DFT results

Q: What does DFT-r2SCAN give for Cs2NaCuF6 (space group Fm-3m)?
A: The electron occupation of the 5p subshell per cesium atom is 5.9, the VBM-referenced center of mass of the occupied Cs 5p partial DOS is -4.22 eV, the electron occupation of the 3d subshell per copper atom is 8.7, the VBM-referenced center of mass of the occupied Cu 3d partial DOS is -2.97 eV, the electron occupation of the 2p subshell per fluorine atom is 5.7 and the VBM-referenced center of mass of the occupied F 2p partial DOS is -1.38 eV.

Q: What does r2SCAN+rVV10 give for PuI₄O₁₂ (space group P4₂/n, no. 86)?
A: The electron occupation of the 6d subshell per plutonium atom is 1.3, the VBM-referenced center of mass of the occupied Pu 6d partial DOS is -4.45 eV, the electron occupation of the 5f subshell per plutonium atom is 4.7, the VBM-referenced center of mass of the occupied Pu 5f partial DOS is -0.97 eV, the electron occupation of the 5p subshell per iodine atom is 2.2 and the VBM-referenced center of mass of the occupied I 5p partial DOS is -5.55 eV.

Task: estimate the DFT-r2SCAN result for SnGa₄Pd₃La₂ (space group P-4m2, no. 115).
Answer: electron occupation of the 5p subshell per tin atom 2.6 and band center ε_5p − EF of occupied Sn states -3.59 eV

Task: estimate the DFT-r2SCAN result for Ga₃Y₂Si (space group Pmm2, no. 25).
Answer: electron occupation of the 3p subshell per silicon atom 2.9 and band center ε_3p − EF of occupied Si states -3.65 eV

Task: estimate the DFT-r2SCAN result for CaIrGe2Si (space group I4mm).
Answer: electron occupation of the 5d subshell per iridium atom 8.2, band center ε_5d − EF of occupied Ir states -3.28 eV, electron occupation of the 4s subshell per germanium atom 1.5, band center ε_4s − EF of occupied Ge states -8.57 eV, electron occupation of the 4p subshell per germanium atom 2.8 and band center ε_4p − EF of occupied Ge states -3.74 eV

Q: What does DFT-r2SCAN give for Sn₂PtRh₃ (space group Pmc2₁, no. 26)?
A: The electron occupation of the 4d subshell per rhodium atom is 8.5, the band center ε_4d − EF of occupied Rh states is -2.36 eV, the electron occupation of the 5d subshell per platinum atom is 9.1, the band center ε_5d − EF of occupied Pt states is -3.43 eV, the electron occupation of the 5s subshell per tin atom is 1.3 and the band center ε_5s − EF of occupied Sn states is -8.54 eV.

Q: What does DFT-r2SCAN give for Al₃Pd₄ScLa₂ (space group P-4m2, no. 115)?
A: The electron occupation of the 5d subshell per lanthanum atom is 2.1, the band center ε_5d − EF of occupied La states is -2.16 eV, the electron occupation of the 4f subshell per lanthanum atom is 0.1, the band center ε_4f − EF of occupied La states is -1.92 eV, the electron occupation of the 3d subshell per scandium atom is 1.7 and the band center ε_3d − EF of occupied Sc states is -2.02 eV.

Task: estimate the DFT-r2SCAN result for Ga₄Mg₄La₅ (space group I4/m, no. 87).
Answer: electron occupation of the 5d subshell per lanthanum atom 2.2, band center ε_5d − EF of occupied La states -1.39 eV, electron occupation of the 4f subshell per lanthanum atom 0.1, band center ε_4f − EF of occupied La states -0.88 eV, electron occupation of the 4s subshell per gallium atom 1.3 and band center ε_4s − EF of occupied Ga states -6.02 eV

Task: estimate the DFT-r2SCAN result for InRhLa₄Ge₄ (space group C2/m, no. 12).
Answer: electron occupation of the 5s subshell per indium atom 1.2, band center ε_5s − EF of occupied In states -5.36 eV, electron occupation of the 5p subshell per indium atom 1.9, band center ε_5p − EF of occupied In states -2.26 eV, electron occupation of the 4s subshell per germanium atom 1.3 and band center ε_4s − EF of occupied Ge states -8.41 eV

Q: What does DFT-r2SCAN give for SnB₂O₃F₂ (space group P31m, no. 157)?
A: The electron occupation of the 2p subshell per oxygen atom is 4.9, the VBM-referenced center of mass of the occupied O 2p partial DOS is -4.21 eV, the electron occupation of the 2p subshell per fluorine atom is 5.5 and the VBM-referenced center of mass of the occupied F 2p partial DOS is -4.59 eV.

Q: What does r2SCAN+rVV10 give for BaSr2GeO (space group P4/mmm)?
A: The electron occupation of the 2p subshell per oxygen atom is 5.4 and the band center ε_2p − EF of occupied O states is -4.57 eV.

Task: estimate the DFT-r2SCAN result for Bi₄TlF₁₃ (space group I-4, no. 82).
Answer: electron occupation of the 6s subshell per thallium atom 1.9, VBM-referenced center of mass of the occupied Tl 6s partial DOS -1.25 eV, electron occupation of the 6p subshell per thallium atom 0.4, VBM-referenced center of mass of the occupied Tl 6p partial DOS -3.40 eV, electron occupation of the 6s subshell per bismuth atom 1.9 and VBM-referenced center of mass of the occupied Bi 6s partial DOS -7.64 eV